- Hf8CN in Fm-3m: DFT-LDA electronic density of states near the Fermi level (within about 0.2 eV) 1.068 states/eV per atom